| Crystal | Space group | Method | Result |
|---|---|---|---|
| LiFePuO6 | P42nm | r2SCAN shifted to the HSE06 gap | theoretical absorption onset relative to the band gap 0.03 eV; lowest photon energy with direct absorption coefficient α_dir ≥ 10 μm⁻¹ 2.53 eV; 589 nm absorption coefficient due to k-conserving transitions 0.00 per μm; ideal solar cell efficiency η (thickness L = 0.5 μm, direct absorption) 12.5 % |
| Ge1 K1 O5 Pa1 | C2/c | r2SCAN shifted to the HSE06 gap with spin–orbit coupling | long-wavelength refractive index 1.77; high-frequency dielectric constant ε∞ 3.15; refractive index n (λ = 589 nm) 1.80; double refraction at long wavelengths 0.054; optical birefringence at 589 nm 0.058; Abbe number (νd) 43 |
| CoFeP4O12 | C2/c | DFT-HSE06 | theoretical Eg (direct) 3.46 eV |
| Sc6SnGe2Te3 | C2/m | DFT-r2SCAN | average interband dielectric loss factor ε″ over the 800–2500 nm band 15 |
| F6 Mn4 O1 | P63mc | r2SCAN+U | Bader partial charge averaged over Mn sites 1.61 e; Bader partial charge averaged over O sites -1.36 e; Bader partial charge averaged over F sites -0.85 e |
| Fe1 S6 Ti3 | R-3 | DFT-r2SCAN | fractional change in magnetic moment per fractional change in volume 1.40; bulk modulus of elasticity 66.9 GPa |
| TbY4N5 | I4/mmm | DFT-r2SCAN | mh (∥ ab) 0.48 m_e; mh* along c 0.56 m_e |
| Y4Co7Si6 | Im-3m | DFT-r2SCAN | electronic density of states at the Fermi level N(EF) 0.61 per eV per atom |
| Al1 Y1 | Cmcm | DFT-r2SCAN | per-atom electron population of the occupied Y(4d) states 2.1; band center ε_4d − EF of occupied Y states -1.59 eV; per-atom electron population of the occupied Al(3p) states 2.4; band center ε_3p − EF of occupied Al states -2.32 eV |
| Br1 Cu1 Te1 | P21/c | r2SCAN+rVV10 | per-atom electron population of the occupied Br(4p) states 5.5; normalized first moment of the occupied Br 4p projected density of states about the VBM -2.39 eV |
| Mn1 O4 Ti1 | P21/c | r2SCAN+U | electron effective mass along a direction 6° from the reciprocal axis c* 1.5 m_e; electron effective mass along the b axis 2.1 m_e; electron effective mass along a direction 6° from [100] 3.7 m_e |
| Cu3 Mn3 O16 Te2 | Cm | r2SCAN+U | abs(m_spin) on Mn (SOC) 2.63 Bohr magnetons; net spin moment with SOC 2.00 μB per formula unit |